Computed values

When the gas-phase dissociative electron attachment e⁻ + SnMe(NH2)3 → SnMe(NH2)2⁻ + NH2 is calculated with PBE0-D3(BJ)//ωB97X-D3(BJ) (remark: not checked against measurements), the 0 K thermochemical threshold energy is 1.34 eV. When dissociative electron attachment to gas-phase SOBr2 yielding O⁻ and SBr2 is calculated with B2GP-PLYP-D3(BJ)//ωB97X-D3(BJ) (remark: not checked against measurements), the 0 K thermochemical threshold energy is 2.79 eV. We ran B2GP-PLYP-D3(BJ)//ωB97X-D3(BJ) on the gas-phase dissociative ionization e⁻ + MoCpH → MoH + Cp⁺ + 2 e⁻ (remark: not checked against measurements; a ground state's spin is unsure) and found that its 0 K thermochemical threshold energy is 11.53 eV. When the gas-phase dissociative electron attachment e⁻ + GaH(OMe) → GaH⁻ + OCH3 is calculated with PBE0-D3(BJ)//ωB97X-D3(BJ) (remark: not checked against measurements), the 0 K thermochemical threshold energy is 2.05 eV. When the gas-phase dissociative electron attachment e⁻ + TeCl(SMe) → Te(SMe)⁻ + Cl is calculated with B2GP-PLYP-D3(BJ)//ωB97X-D3(BJ) (remark: not checked against measurements), the 0 K thermochemical threshold energy is 0.67 eV. When the dissociative (e,2e) reaction of gas-phase NH leading to H⁺ and atomic N is calculated with B2GP-PLYP-D3(BJ)//ωB97X-D3(BJ) (remark: not checked against measurements), the 0 K thermochemical threshold energy is 16.92 eV. When the gas-phase dissociative electron attachment e⁻ + Ta(CH2Ph)Cl4 → TaCl4⁻ + CH2Ph is calculated with B2GP-PLYP-D3(BJ)//ωB97X-D3(BJ) (remark: not checked against measurements; a ground state's spin is unsure; spin-contaminated), the 0 K thermochemical threshold energy is 0.66 eV. We ran CCSD(T)//ωB97X-D3(BJ) on the gas-phase dissociative electron attachment e⁻ + SiCpF2 → SiCpF + F⁻ (remark: not checked against measurements) and found that its 0 K thermochemical threshold energy is 1.04 eV. We ran ωB97M-V//ωB97X-D3(BJ) on the Cl-loss channel forming TaCl4(C2H4)⁻ in DEA to gaseous TaCl5(C2H4) (remark: not checked against measurements) and found that its 0 K thermochemical threshold energy is 0.20 eV. When the gas-phase electron-impact dissociative ionization e + P(NH2)2 → P(NH2)⁺ + NH2 + 2e is calculated with r2SCAN-D4//ωB97X-D3(BJ) (remark: not checked against measurements), the 0 K thermochemical threshold energy is 10.76 eV. When the gas-phase dissociative ionization e⁻ + CuHCl → CuCl + H⁺ + 2 e⁻ is calculated with B2GP-PLYP-D3(BJ)//ωB97X-D3(BJ) (remark: not checked against measurements), the 0 K thermochemical threshold energy is 14.41 eV. We ran r2SCAN-D4//ωB97X-D3(BJ) on the gas-phase dissociative ionization e⁻ + ZnH(OSiMe3) → Zn(OSiMe3) + H⁺ + 2 e⁻ (remark: not checked against measurements) and found that its 0 K thermochemical threshold energy is 17.04 eV.